Simulation summary

At the LDA level, TaCo2Al (space group Fm-3m) (remark: doubtful) shows an electron spin polarization in an energy window around E_F of -4.76 %. According to r²SCAN, a (100)-oriented KLiCrO4 surface (space group I-4) (d_slab = 5.5 Å) has a computed direct gap E_g,dir of 3.454 eV. At the r²SCAN level, a (110)-oriented β-dicobalt diphosphate surface (d_slab = 5.0 Å) shows a conduction band minimum below the vacuum level of 4.92 eV. At the r²SCAN+D3(BJ) level, substitutional In on the Te site (In_Te) (3-fold site) in rhombohedral diarsenic tritelluride (1 in every 21 substituted) shows a lattice parameter a of 4.063 Å, a length of lattice vector c of 29.27 Å, a mean distance between the dopant and its 3 nearest neighbours of 2.827 Å and a volume change per atom of -0.810 %. According to HSE, a neutral Te vacancy (V_Te) (site 2 of 7) in Cd2Hg3Zn2Te7 (space group Cm) (pure-element reservoirs, 42-atom supercell) (remark: doubtful: it includes the strain energy of another functional's geometry) has an energy of formation of 1.62 eV. At the HSE12s level, TiNbMo2 (space group F-43m) shows a near-Fermi-level density of states (DOS, window half-width ≈ 0.4 eV) of 0.968 states/eV per atom. At the vdW-DF-cx level, a (0001)-oriented Rh3In4 surface (space group R-3m) (d_slab = 14.5 Å) shows a near-Fermi-level density of states (DOS, window half-width ≈ 0.2 eV) of 0.500 states/eV per atom. According to PET-OMat-S (machine-learned potential), Sr2MnPt3Si4 (space group P-4m2) has a formation enthalpy of -0.78 eV per atom. According to PET-OMat-S (machine-learned potential), SrMnNiGe2 (space group I-4m2) has a lowest optical-branch frequency at the BZ center (negative for an imaginary mode) of 120.8 cm-1. According to r²SCAN, a (110)-oriented Mg2Zn3Ga4 surface (space group Fmmm) (d_slab = 4.4 Å) (remark: doubtful: the cells may differ in a second way, such as a distortion that only some of them made, so their differences needn't come from the stated change) has a near-Fermi-level density of states (DOS, window half-width ≈ 0.2 eV) of 0.260 states/eV per atom. According to r²SCAN-L, WMoO4 (space group C2/m) has a near-Fermi-level density of states (DOS, window half-width ≈ 0.4 eV) of 0.220 states/eV per atom. According to N12-SX, AgCu2PSe4 (space group I-42m) has a computed band-gap energy of 1.27 eV. According to r²SCAN, substitutional C on the N site (C_N) in Mn3AuN (space group Pm-3m) (1 in every 8 substituted) (remark: not the ground state) has an energy of substitution of 1.37 eV. According to GAM, BeZnSi2As4 (space group I-4) has a hole conductivity effective mass (directional harmonic mean) of 0.207 m_0. At the PBEsol+DMFT level, MnPd (space group P4/mmm) (remark: not the ground state) shows a computed band-gap energy of 0.00 eV. At the GGA-PBEsol level, a (010)-oriented PtGeTe surface (space group Pca2_1) (d_slab = 18.9 Å) shows a WF of 4.87 eV. According to HSE, Y5S7 (space group C2/m) has a near-Fermi-level density of states (DOS, window half-width ≈ 0.4 eV) of 0.121 states/eV per atom. According to GGA-PBEsol, a (100)-oriented URh2Ge2 surface (space group P4/nmm) (d_slab = 6.2 Å) (remark: not the ground state) has a WF of 4.15 eV. At the HSE level, Cs2SnCl4Br2 (space group I4/mmm) shows an atomic volume of 35.3 Å³/atom. At the SG4 level, the (101) surface of Pd3Cu2 (space group P4/mmm) (10.8 Å film) shows a WF of 4.75 eV. According to r²SCAN, a 2D form of RhClI2 has an ionization potential (IP) of 6.02 eV. According to GGA-PBEsol, a (010)-oriented cerium monosilicide surface (space group Pnma) (d_slab = 5.8 Å) has a near-Fermi-level density of states (DOS, window half-width ≈ 0.2 eV) of 3.946 states/eV per atom, an electron spin polarization in an energy window around E_F of 73.46 % and a largest on-site spin moment of 0.885 μ_B. According to r²SCAN+rVV10, substitutional Zr on the W site (Zr_W) in WTi2VC4 (space group R-3m) (1 in every 4 substituted) has an energy of substitution of -1.55 eV. According to r²SCAN, Sn substituting for Ga (5-fold site) in SrPtCuGa2 (space group Cmme) (1 in 12) has an energy of substitution of -0.05 eV.